Relaxed structures from a DFT study of Mo on Si's site near the interface of amorphous SiO2 on monolayer MoS2

They can include metastable forms and reference structures, such as a clean host or a free molecule. Learned potentials proposed many of the starting structures, and made any amorphous part.

A periodic cell (H16Mo33O172S64Si81, charge +1, net moment 1 μB), relaxed in HSE06+D3(BJ):
366
Lattice="12.6898 10.9897 0 -12.6898 10.9897 0 0 0 22.2049" pbc="T T T"
S -0.897 2.846 1.538
S 2.272 2.854 1.537
S -5.652 5.581 1.54
S -2.474 5.588 1.545
S 0.693 5.599 1.544
S 3.861 5.591 1.547
S -7.243 8.336 1.534
S -4.062 8.341 1.532
S -0.901 8.333 1.546
S -12.008 11.088 1.544
S -8.836 11.092 1.531
S -5.661 11.089 1.526
S -2.48 11.08 1.526
S 0.691 11.086 1.54
S 3.861 11.089 1.544
S 10.204 11.083 1.548
S -7.24 13.84 1.535
S -4.066 13.833 1.532
S -0.893 13.837 1.532
S 2.277 13.841 1.539
S 5.453 13.834 1.543
S 8.624 13.829 1.544
S -2.474 16.584 1.549
S 0.692 16.587 1.545
S 3.86 16.576 1.542
S 2.288 8.339 1.58
S 5.452 8.341 1.551
S 8.627 8.361 1.563
S 7.034 11.089 1.55
S -5.655 16.579 1.551
S -0.906 19.328 1.555
S 2.28 19.328 1.572
Mo 0.691 1.931 3.075
Mo -4.062 4.671 3.078
Mo -0.894 4.681 3.076
Mo 2.276 4.678 3.084
Mo -5.645 7.421 3.063
Mo -2.486 7.422 3.077
Mo 0.684 7.423 3.088
Mo 3.869 7.414 3.09
Mo 7.046 7.424 3.082
Mo -10.416 10.182 3.081
Mo -7.247 10.178 3.065
Mo -4.076 10.167 3.061
Mo -0.899 10.169 3.074
Mo 2.276 10.182 3.088
Mo 5.445 10.179 3.086
Mo 8.616 10.174 3.093
Mo -8.829 12.924 3.066
Mo -5.654 12.918 3.069
Mo -2.482 12.913 3.066
Mo 0.692 12.918 3.072
Mo 3.863 12.923 3.076
Mo 7.036 12.921 3.085
Mo 10.209 12.918 3.082
Mo -7.244 15.663 3.081
Mo -4.063 15.658 3.076
Mo -0.894 15.667 3.076
Mo 2.276 15.667 3.084
Mo 5.447 15.664 3.079
Mo -2.486 18.414 3.091
Mo 0.684 18.412 3.089
Mo 3.867 18.404 3.079
Mo -0.899 21.161 3.088
S 2.279 2.842 4.614
S -0.889 2.857 4.596
S -5.649 5.594 4.609
S -2.484 5.59 4.613
S 0.685 5.592 4.625
S 3.865 5.584 4.625
S -7.229 8.335 4.587
S -4.075 8.341 4.606
S -0.905 8.342 4.619
S 2.276 8.343 4.623
S 5.46 8.332 4.603
S 8.618 8.338 4.629
S -11.999 11.095 4.621
S -8.828 11.104 4.602
S -5.658 11.086 4.603
S -2.501 11.075 4.588
S 0.683 11.093 4.618
S 3.858 11.105 4.617
S 7.028 11.094 4.628
S 10.199 11.085 4.612
S -7.24 13.828 4.611
S -4.064 13.824 4.61
S -0.894 13.836 4.589
S 2.276 13.832 4.615
S 5.447 13.837 4.62
S 8.627 13.834 4.622
S -5.648 16.574 4.615
S -2.485 16.572 4.614
S 0.685 16.579 4.624
S 3.865 16.578 4.62
S -0.899 19.33 4.627
S 2.28 19.334 4.617
H 4.897 8.939 6.704
H -7.814 9.002 6.674
O -1.463 1.347 7.086
O -1.55 12.288 7.072
H -0.845 17.604 7.088
H -0.786 6.67 7.219
O 4.652 9.64 7.315
O -8.056 9.706 7.283
H -1.881 11.464 7.434
H 10.821 11.543 7.436
O -1.642 14.885 7.614
O -1.648 3.942 7.674
H -2.433 8.322 7.697
O -2.975 9.124 7.744
O 9.76 9.157 7.727
O -1.575 17.573 7.711
H -2.391 19.347 7.653
O -1.56 6.622 7.784
O 0.68 13.601 7.828
O 0.694 2.707 7.921
Si -0.936 2.538 8.027
O -5.483 9.828 8.011
O 7.243 9.832 7.991
Si -0.951 13.469 7.976
Si -7.021 10.09 8.449
Si 5.705 10.08 8.444
Si -1.776 5.245 8.632
Si -1.78 16.194 8.553
Si -4.251 9.06 8.73
Si 8.475 9.058 8.697
O 5.405 11.626 8.789
O 3.157 13.021 8.792
O -7.326 11.621 8.857
O -9.538 13.092 8.888
O 8.095 7.52 9.023
O -4.627 7.543 9.131
Si 1.601 13.214 9.112
Si 1.594 2.29 9.21
O -3.268 5.311 9.232
O -3.274 16.25 9.168
O 5.503 14.135 9.42
O -5.969 5.351 9.48
Si 4.605 12.81 9.506
O -7.146 14.113 9.498
O -5.99 16.353 9.462
O -1.259 2.186 9.596
Si -8.094 12.82 9.584
O -1.237 13.166 9.562
O 0.96 0.869 9.748
O 0.964 11.822 9.708
O -0.638 16.068 9.693
Si -4.571 17.068 9.698
O -0.626 5.098 9.757
Si -4.574 6.09 9.794
O -7.226 9.167 9.757
O 5.535 9.203 9.79
O -3.94 9.826 10.117
O 8.776 9.759 10.121
O 1.384 14.379 10.239
O 4.163 16.207 10.235
O 4.155 5.171 10.3
Si -7.076 15.5 10.302
Si 5.601 15.495 10.271
Si -0.513 1.015 10.43
O 1.353 3.41 10.376
O -1.467 10.705 10.411
O 11.218 10.701 10.413
Si -0.498 11.997 10.409
O 1.714 16.982 10.368
O 1.718 5.999 10.45
Si 0.667 15.778 10.583
Si 0.639 4.825 10.709
O 3.675 7.661 10.776
O 3.604 18.678 10.81
Si 4.568 8.945 11.034
Si -8.157 8.953 11.033
Si -2.965 10.674 11.039
Si 9.719 10.656 11.037
Si 3.169 17.17 11.037
Si 3.183 6.181 11.083
O -3.523 12.208 11.131
O 9.13 12.173 11.122
O 4.404 12.589 11.098
O 3.54 10.171 11.248
O -8.303 12.608 11.179
O -9.166 10.192 11.263
O -4.455 17.053 11.325
O -4.504 6.041 11.414
O -0.194 12.421 11.943
O 5.901 15.324 11.863
O -6.709 15.377 11.89
O -0.224 1.403 11.976
O -2.066 5.944 11.99
O -2.025 16.908 11.976
Si 3.782 11.512 12.117
O -3.481 3.628 12.162
Si -8.929 11.505 12.172
O -3.46 14.625 12.211
O 0.285 15.87 12.183
O 0.236 4.953 12.29
O -7.179 8.793 12.318
O 5.517 8.779 12.343
Si -3.456 16.237 12.255
Si -3.474 5.249 12.36
O -5.641 13.14 12.421
Si -4.025 13.101 12.375
O 7.031 13.119 12.412
Si 8.65 13.113 12.352
O 0.805 10.038 12.498
O -2.953 10.067 12.545
O 0.768 20.988 12.532
O 9.736 10.051 12.552
O 3.115 16.865 12.638
O 3.161 5.924 12.692
O -0.099 7.576 12.728
O -10.327 12.066 12.747
O 2.395 12.107 12.676
Si -0.66 17.001 12.816
O -0.106 18.502 12.82
Si -0.743 6.105 12.893
Si -11.861 11.59 12.894
Si 0.871 11.622 12.86
Si -6.536 14.31 13.081
Si 6.111 14.277 13.065
O -7.901 11.073 13.349
O 4.809 11.096 13.301
Si 0.739 8.738 13.452
Si -6.884 9.822 13.533
Si 5.802 9.84 13.533
O -5.369 10.35 13.542
Si 0.759 19.695 13.488
O 7.328 10.333 13.558
O 2.246 8.186 13.72
O -3.57 12.302 13.724
O 9.119 12.31 13.703
O 4.721 13.764 13.729
O 2.267 19.14 13.694
Si -3.81 10.68 13.787
Si 8.879 10.702 13.774
O -7.92 13.821 13.761
O -3.777 16.652 13.821
O -3.736 5.541 13.915
Si 2.823 17.649 14.019
Si 2.82 6.708 14.063
O -5.673 14.902 14.343
O 6.936 14.883 14.331
O 0.341 0.801 14.411
O -1.213 5.99 14.441
O 0.423 11.842 14.386
O -1.16 16.695 14.374
O 4.194 6.825 14.929
O -7.139 9.049 14.915
O 5.52 9.123 14.94
O 0.084 9.254 14.854
O 1.646 16.934 14.907
O 4.193 17.749 14.878
O 0.131 20.185 14.913
O 1.665 5.978 14.956
Si -2.714 6.025 15.061
O -3.314 10.064 15.172
O 9.385 10.081 15.171
Si 4.15 13.813 15.248
Mo -2.729 17.008 15.238
O 2.899 3.827 15.287
Si -8.508 13.884 15.274
O 2.894 14.792 15.273
O -3.315 7.455 15.504
Si 0.307 10.709 15.535
Si 0.361 21.658 15.572
Si -7.833 7.903 15.806
Si 4.845 7.979 15.845
O -8.916 12.429 15.816
O 3.666 12.369 15.77
O -3.588 18.51 15.775
Si 6.856 14.636 15.929
Si -5.805 14.665 15.939
Si 1.87 4.798 16.048
Si 1.862 15.763 16.015
O -2.673 5.008 16.31
Si -3.425 8.873 16.253
O -10.877 10.703 16.257
O 5.289 14.388 16.251
O -7.377 14.526 16.256
Si 9.155 9.073 16.386
O 1.694 10.694 16.351
O -5.038 13.316 16.409
O 7.69 13.306 16.37
O 0.587 3.9 16.512
O -0.872 11.173 16.49
O 0.548 14.9 16.465
O 11.937 11.067 16.625
O -8.991 8.602 16.692
O 3.691 8.655 16.747
O -2.547 15.959 16.713
O -5.22 4.868 16.802
O -6.719 7.33 16.846
O -5.097 15.888 16.77
O 6.002 7.454 16.878
Si -9.9 11.794 16.925
Si 2.712 11.794 16.937
O -4.822 9.091 17.069
O -2.167 8.909 17.242
O 7.767 9.364 17.162
O -2.251 19.938 17.322
O 2.498 5.412 17.412
O 2.465 16.396 17.379
Si -3.743 4.87 17.513
O 9.718 12.056 17.499
O -3.043 12.063 17.554
O 1.937 1.952 17.664
O 1.897 12.983 17.656
Si -1.489 11.777 17.841
Si -4.349 12.936 17.836
Si 8.475 13.042 17.774
Si 0.638 13.989 17.836
Si -3.816 15.77 17.782
Si 0.696 2.981 17.868
Si -5.992 8.329 17.916
Si 11.249 11.773 17.893
Si 6.654 8.469 17.98
O -9.008 10.982 17.989
O 3.617 11.022 18.023
Si -8.815 9.378 18.103
O -0.639 2.148 18.222
Si 3.822 9.425 18.166
O -0.703 13.16 18.172
O -3.606 3.465 18.293
O -3.454 6.076 18.516
O -7.227 9.232 18.509
O -3.848 14.347 18.502
O 5.398 9.282 18.618
H -5.942 11.531 18.631
O -0.033 8.457 18.702
Si -1.537 9.053 18.718
H 6.851 11.791 18.709
O -0.035 19.489 18.681
O -3.569 16.957 18.794
Si -1.541 20.069 18.781
O -5.384 12.273 18.867
O 7.486 12.476 18.915
Si 2.148 5.211 18.999
O -1.407 10.657 19.015
O 0.997 15.007 19.04
Si 2.1 16.21 18.965
O 1.083 3.975 19.082
O -9.973 8.804 19.067
O 2.684 8.826 19.127
O 11.244 10.674 19.1
O -5.256 7.729 19.215
O 7.472 7.841 19.21
O 1.506 6.547 19.595
Si 1.281 8.143 19.608
O 1.468 17.554 19.557
Si 1.301 19.155 19.569
Si -3.783 7.179 19.651
O -2.586 8.283 19.692
H 3.92 15.097 19.657
O -2.549 19.235 19.748
H 3.864 4.031 19.824
O 3.423 15.895 19.831
Si -3.822 18.225 19.775
O 3.485 4.908 19.854
O 0.93 19.744 21.014
O -3.86 6.555 21.125
O 0.893 8.711 21.057
O -3.978 17.738 21.286
H -4.661 6.117 21.419
H -4.761 17.267 21.579
H 1.553 19.645 21.742
H 1.528 8.628 21.777

A periodic cell (H16Mo33O172S64Si81, net moment 2 μB), relaxed in HSE06+D3(BJ):
366
Lattice="12.6898 10.9897 0 -12.6898 10.9897 0 0 0 22.2049" pbc="T T T"
S -0.856 2.831 1.544
S 2.312 2.839 1.544
S -5.613 5.566 1.545
S -2.435 5.573 1.548
S -7.202 8.323 1.538
S -4.022 8.327 1.537
S -11.967 11.074 1.548
S -8.795 11.077 1.537
S -5.621 11.075 1.533
S -2.441 11.065 1.532
S 0.731 11.07 1.544
S 3.901 11.073 1.547
S -7.2 13.824 1.542
S -4.027 13.818 1.537
S -0.854 13.821 1.534
S 2.317 13.825 1.54
S 5.493 13.818 1.546
S 8.664 13.813 1.548
S -2.437 16.569 1.548
S 0.732 16.572 1.544
S 3.901 16.562 1.544
S 0.734 5.583 1.55
S 3.901 5.575 1.554
S -0.861 8.318 1.552
S 2.328 8.323 1.585
S 5.492 8.324 1.556
S 8.666 8.344 1.564
S 7.073 11.073 1.554
S 10.244 11.068 1.551
S -5.618 16.561 1.557
S -0.866 19.313 1.555
S 2.32 19.314 1.57
Mo 0.731 1.916 3.082
Mo -4.023 4.655 3.082
Mo -0.854 4.665 3.082
Mo 2.316 4.663 3.092
Mo -5.606 7.406 3.068
Mo -2.447 7.407 3.083
Mo 0.724 7.408 3.094
Mo 3.909 7.399 3.096
Mo 7.087 7.408 3.085
Mo -10.375 10.167 3.085
Mo -7.206 10.162 3.072
Mo -4.035 10.152 3.067
Mo -0.859 10.154 3.079
Mo 2.316 10.167 3.092
Mo 5.485 10.163 3.09
Mo 8.656 10.158 3.096
Mo -8.788 12.908 3.074
Mo -5.613 12.903 3.075
Mo -2.442 12.899 3.07
Mo 0.732 12.904 3.074
Mo 3.902 12.908 3.078
Mo 7.076 12.905 3.089
Mo 10.249 12.902 3.086
Mo -7.204 15.647 3.089
Mo -4.022 15.644 3.08
Mo 5.487 15.649 3.082
Mo -0.855 15.653 3.075
Mo 2.316 15.652 3.083
Mo -2.446 18.398 3.091
Mo 0.724 18.397 3.088
Mo 3.906 18.39 3.08
Mo -0.858 21.146 3.089
S -0.85 2.84 4.603
S 2.319 2.826 4.621
S -5.61 5.578 4.613
S -2.445 5.575 4.617
S 0.725 5.576 4.63
S 3.905 5.569 4.632
S -7.19 8.318 4.592
S -4.036 8.325 4.611
S -0.865 8.327 4.624
S 2.317 8.329 4.628
S 5.502 8.316 4.608
S 8.659 8.322 4.632
S -11.96 11.078 4.625
S -8.788 11.086 4.609
S -5.617 11.071 4.609
S -2.459 11.061 4.593
S 0.723 11.079 4.622
S 3.898 11.091 4.62
S 7.069 11.078 4.631
S 10.24 11.068 4.615
S -7.199 13.812 4.619
S -4.022 13.81 4.615
S -0.853 13.824 4.59
S 2.315 13.818 4.617
S 5.486 13.821 4.622
S 8.666 13.818 4.626
S -5.606 16.56 4.62
S -2.443 16.558 4.615
S 0.725 16.564 4.623
S 3.903 16.563 4.621
S -0.858 19.314 4.627
S 2.319 19.317 4.618
H -7.804 8.932 6.724
H 4.909 8.902 6.734
O -1.516 1.366 7.109
O -1.543 12.314 7.071
H -0.79 17.673 7.191
H -0.775 6.701 7.268
O 4.662 9.634 7.304
O -8.062 9.654 7.303
H -1.894 11.506 7.452
H 10.812 11.544 7.469
O -1.654 14.913 7.604
O -1.674 3.954 7.688
H -2.452 8.317 7.705
O -2.994 9.12 7.739
O -1.594 17.6 7.71
H -2.415 19.33 7.685
O -1.578 6.635 7.789
O 9.745 9.148 7.755
O 0.675 13.636 7.825
O 0.666 2.715 7.924
Si -0.964 2.55 8.047
O -5.488 9.849 8.002
O 7.239 9.841 8.015
Si -0.956 13.506 7.976
Si -7.026 10.109 8.446
Si 5.697 10.085 8.45
Si -1.798 5.26 8.643
Si -1.799 16.218 8.557
Si -4.264 9.077 8.734
Si 8.462 9.056 8.732
O 5.377 11.63 8.776
O -7.355 11.651 8.781
O 3.147 13.054 8.791
O -9.561 13.113 8.881
O 8.07 7.526 9.059
O -4.655 7.563 9.139
Si 1.591 13.253 9.117
O -3.297 16.266 9.144
Si 1.572 2.302 9.213
O -3.292 5.334 9.235
O 5.514 14.128 9.425
O -5.993 5.367 9.487
Si 4.591 12.818 9.505
O -7.165 14.125 9.501
O -6.002 16.358 9.482
O -1.272 2.204 9.618
Si -8.109 12.83 9.561
O -1.247 13.195 9.558
O 0.954 11.854 9.703
O -0.637 16.092 9.671
Si -4.578 17.068 9.741
O 0.941 0.882 9.751
O -0.643 5.118 9.761
Si -4.6 6.109 9.803
O -7.196 9.242 9.793
O 5.513 9.212 9.793
O -3.943 9.849 10.113
O 8.766 9.77 10.148
O 1.372 14.412 10.241
O 4.133 16.174 10.224
O 4.144 5.176 10.313
Si -7.083 15.504 10.325
Si 5.584 15.494 10.274
O 1.331 3.424 10.375
O 1.706 6.008 10.449
O -1.478 10.733 10.395
O 11.203 10.72 10.432
Si -0.509 12.026 10.405
O 1.707 17.009 10.353
Si -0.526 1.029 10.451
Si 0.648 15.814 10.595
Si 0.624 4.84 10.713
O 3.659 18.659 10.746
O 3.658 7.668 10.778
Si -8.149 8.952 11.04
Si 4.55 8.952 11.041
Si -2.971 10.702 11.039
Si 3.163 17.174 11.017
Si 3.172 6.187 11.089
Si 9.706 10.669 11.066
O -3.533 12.228 11.142
O 9.115 12.188 11.129
O -8.303 12.567 11.145
O 4.386 12.591 11.095
O 3.518 10.176 11.249
O -9.19 10.16 11.285
O -4.463 17.043 11.348
O -4.525 6.06 11.421
O -0.207 12.436 11.941
O 5.88 15.337 11.867
O -6.735 15.367 11.912
O -0.222 1.421 11.992
O -2.087 5.953 11.994
O -2.038 16.914 11.969
Si 3.765 11.517 12.119
O -3.508 3.643 12.159
Si -8.932 11.492 12.163
O -3.473 14.644 12.221
O 0.274 15.896 12.179
O 0.218 4.969 12.291
O -7.186 8.775 12.334
O 5.5 8.789 12.346
Si -3.497 5.261 12.365
O -5.646 13.142 12.443
Si -4.025 13.135 12.391
O 7.008 13.134 12.407
Si 8.627 13.125 12.358
Si -3.47 16.277 12.354
O 0.783 10.05 12.501
O -2.945 10.079 12.539
O 0.765 21.003 12.517
O 9.729 10.084 12.583
O 3.124 16.896 12.621
O 3.135 5.935 12.696
O -0.129 7.591 12.734
O -10.322 12.077 12.729
O 2.379 12.114 12.677
O -0.093 18.513 12.746
Si -0.696 17.012 12.847
Si -0.765 6.117 12.898
Si -11.853 11.595 12.896
Si 0.852 11.635 12.861
Si -6.55 14.303 13.108
Si 6.089 14.287 13.068
O -7.895 11.07 13.335
O 4.79 11.101 13.3
Si 0.715 8.752 13.458
Si -6.876 9.824 13.531
Si 5.792 9.849 13.537
O -5.362 10.345 13.521
Si 0.739 19.69 13.455
O 7.309 10.36 13.551
O 2.218 8.193 13.726
O -3.569 12.309 13.729
O 9.091 12.338 13.713
O -7.956 13.798 13.74
O 4.705 13.766 13.734
O 2.26 19.161 13.684
Si -3.807 10.693 13.78
Si 8.86 10.724 13.806
O -3.756 5.552 13.92
O -3.828 16.671 13.861
Si 2.826 17.675 14.005
Si 2.796 6.717 14.069
O 6.914 14.899 14.33
O 0.377 0.803 14.421
O -1.233 5.992 14.445
O 0.406 11.855 14.386
O -5.73 14.869 14.399
O -1.077 16.76 14.397
O 4.21 17.776 14.849
O 4.167 6.835 14.933
O -7.122 9.073 14.927
O 5.496 9.136 14.941
O 0.059 9.271 14.858
O 1.681 16.952 14.913
O 0.106 20.183 14.88
O 1.638 5.979 14.954
Si -2.732 6.03 15.067
O 2.847 3.806 15.243
O -3.32 10.064 15.165
O 9.34 10.15 15.22
Si -8.566 13.847 15.242
Si 4.131 13.812 15.253
O 2.866 14.776 15.271
Mo -2.699 16.99 15.342
O -3.328 7.46 15.513
Si 0.287 10.727 15.538
Si 0.323 21.64 15.563
O -3.727 18.557 15.654
Si -7.83 7.918 15.796
Si 4.833 7.986 15.847
O -9.013 12.387 15.751
O 3.665 12.366 15.788
Si 6.832 14.655 15.929
Si 1.838 4.778 16.025
Si -5.878 14.627 15.993
Si 1.853 15.772 16.008
O -2.696 5.01 16.315
Si -3.433 8.884 16.253
Si 9.104 9.016 16.34
O -10.95 10.668 16.325
O 1.676 10.704 16.35
O 5.266 14.408 16.251
O -7.463 14.457 16.268
O 7.67 13.332 16.374
O 0.551 3.889 16.497
O -0.891 11.19 16.494
O -5.126 13.262 16.46
O 0.541 14.915 16.471
O 11.864 11.07 16.571
O -8.996 8.612 16.675
O 3.674 8.664 16.747
O -2.652 15.736 16.73
O -5.246 4.893 16.797
O -6.727 7.343 16.847
O 5.976 7.457 16.882
Si -9.947 11.78 16.915
Si 2.698 11.796 16.947
O -5.232 15.825 16.885
O -4.828 9.1 17.073
O -2.174 8.916 17.242
O 7.755 9.376 17.196
O -2.276 19.882 17.276
O 2.478 5.379 17.39
O 2.471 16.392 17.376
Si -3.772 4.886 17.515
O 9.683 12.081 17.518
O -3.066 12.076 17.561
O 1.925 1.962 17.658
O 1.881 12.989 17.659
Si -1.513 11.8 17.842
Si 8.442 13.06 17.784
Si 0.624 14.002 17.836
Si -3.877 15.688 17.804
Si 0.666 2.969 17.854
Si -6.004 8.346 17.916
Si 11.212 11.752 17.869
Si -4.41 12.889 17.875
Si 6.648 8.463 17.98
O -9.015 10.994 17.968
O 3.59 11.018 18.039
Si -8.831 9.39 18.085
O -0.654 2.116 18.21
Si 3.815 9.421 18.171
O -0.713 13.171 18.183
O -3.653 3.489 18.31
O -3.475 6.098 18.51
O -7.244 9.246 18.503
O 5.385 9.275 18.628
H -6.032 11.469 18.575
O -3.971 14.288 18.593
O -0.047 8.471 18.716
Si -1.55 9.072 18.719
H 6.919 11.719 18.743
O -0.055 19.466 18.663
Si -1.577 20.028 18.727
O -3.601 16.896 18.803
O -5.398 12.118 18.882
O 7.44 12.503 18.918
Si 2.118 5.198 18.975
O -9.993 8.817 19.046
O -1.422 10.674 19.015
O 0.995 15.013 19.044
Si 2.102 16.211 18.958
O 1.039 3.974 19.066
O 2.676 8.814 19.132
O 11.213 10.636 19.057
O -5.274 7.748 19.222
O 7.446 7.805 19.21
Si 1.284 19.156 19.546
H 3.954 4.109 19.642
O 1.477 6.535 19.571
Si -3.798 7.2 19.647
Si 1.272 8.134 19.605
H 3.943 15.116 19.602
O 1.479 17.557 19.558
O -2.601 8.302 19.694
Si -3.84 18.182 19.75
O -2.568 19.197 19.715
O 3.451 4.899 19.838
O 3.426 15.889 19.825
O 0.926 19.747 20.998
O -3.868 6.57 21.122
O 0.899 8.678 21.07
O -3.985 17.734 21.282
H -4.662 6.112 21.403
H -4.744 17.214 21.552
H 1.569 19.655 21.708
H 1.556 8.602 21.77
